With DFT-HSE06, we obtain for Ti3Si in #221 (remark: doubtful) an average Fermi velocity of 2.949 10⁵ m/s.
Calculations on ZrS in #129 with DFT (LDA) (remark: doubtful) yield an average Fermi velocity of 5.221 10⁵ m/s.
Calculations on CoW in #221 (at the lattice parameters of CoFe) with HLE17 (remark: doubtful) yield an average Fermi velocity of 4.942 10⁵ m/s.
With r2SCAN+rVV10, we obtain for In2SnPb in #119 (under uniaxial strain of -2% in the [010] direction) (remark: doubtful) an average Fermi velocity of 10.17 10⁵ m/s.
With optPBE-vdW, we obtain for Ti3Ge in Pm-3m (remark: doubtful) an average Fermi velocity of 2.091 10⁵ m/s.
With DFT-PBEsol, we obtain for MoAg3 in Pmmm (remark: doubtful) an average Fermi velocity of 3.488 10⁵ m/s.
With DFT-PBEsol, we obtain for B2 FeSi (-1% (110) biaxial strain) an average Fermi velocity of 1.661 10⁵ m/s, a strain energy E_s of 2.894 meV/atom and an average in-plane normal stress (+ tensile, − compressive) of -4.640 GPa.
With DFT-r2SCAN, we obtain for Ta2ZnAl in #139 (remark: doubtful) an average Fermi velocity of 4.763 10⁵ m/s.
Calculations on AgYSn2 in #123 (at the lattice parameters of MgYSn2) with r2SCAN-L (remark: doubtful) yield an average Fermi velocity of 6.416 10⁵ m/s.
With DFT-r2SCAN, we obtain for NiAs-type ScTe (under uniaxial strain of +1% in the [1-100] direction) (remark: doubtful) an average Fermi velocity of 2.917 10⁵ m/s.
Calculations on LaZrCo2 in #123 with DFT-PBEsol (remark: doubtful) yield an average Fermi velocity of 2.599 10⁵ m/s.
Calculations on Au3Cd in #221 with DFT-r2SCAN (remark: doubtful) yield an average Fermi velocity of 11.96 10⁵ m/s.
With HISS, we obtain for Ag2SiSn in #123 (remark: doubtful) an average Fermi velocity of 12.21 10⁵ m/s.
Calculations on SrCaZnGa in #216 with DFT-r2SCAN (remark: doubtful) yield an average Fermi velocity of 6.325 10⁵ m/s.
With DFT-HSE06, we obtain for Sr2Ir in #225 an average Fermi velocity of 4.398 10⁵ m/s.
With AM05, we obtain for Zr2C in #164 (remark: doubtful) an average Fermi velocity of 2.905 10⁵ m/s.
Calculations on Cr2MoFe in #225 with DFT-PBEsol (remark: not the ground state; doubtful) yield an average Fermi velocity of 1.875 10⁵ m/s.
With optB88-vdW, we obtain for LaIrZn in #187 (remark: doubtful) an average Fermi velocity of 3.619 10⁵ m/s.
With rMS-RPBEl, we obtain for W2MnRu in Fm-3m (remark: doubtful) an average Fermi velocity of 2.920 10⁵ m/s.
With DFT-r2SCAN, we obtain for β-ZrSi (remark: doubtful) an average Fermi velocity of 4.995 10⁵ m/s.
With r2SCAN+rVV10, we obtain for MgLaY in #107 an average Fermi velocity of 2.062 10⁵ m/s.
Calculations on BaGeSi in P-6m2 with vdW-DF3-opt2 (remark: doubtful) yield an average Fermi velocity of 4.870 10⁵ m/s.
With DFT (LDA), we obtain for TaAl3 in #123 an average Fermi velocity of 6.143 10⁵ m/s.
Calculations on Ca3Sn in #221 with r2SCAN-L (remark: doubtful) yield an average Fermi velocity of 1.521 10⁵ m/s.
Calculations on CuRh2Pt in I4/mmm with OFR2 yield an average Fermi velocity of 2.732 10⁵ m/s.
With DFT-PBEsol, we obtain for Zr2MoPd in Fm-3m (remark: doubtful) an average Fermi velocity of 4.098 10⁵ m/s.
Calculations on PtRhIn2 in #123 with DFT (LDA) (remark: doubtful) yield an average Fermi velocity of 6.031 10⁵ m/s.
Calculations on Ru3Ir in #25 with DFT-PBEsol (remark: doubtful) yield an average Fermi velocity of 5.541 10⁵ m/s.
With MS-B86bl, we obtain for ZrPd in P4/nmm (remark: doubtful) an average Fermi velocity of 2.872 10⁵ m/s.
Calculations on LaCu in #194 (at the lattice parameters of LaIr) with DFT-PBEsol (remark: doubtful) yield an average Fermi velocity of 2.675 10⁵ m/s.
With DFT-PBEsol, we obtain for AgMgSn in #107 (at the lattice parameters of AgInSn) (remark: doubtful) an average Fermi velocity of 10.08 10⁵ m/s.
Calculations on RhPt3 in #123 with r2SCAN+SOC (remark: doubtful) yield an average Fermi velocity of 2.938 10⁵ m/s.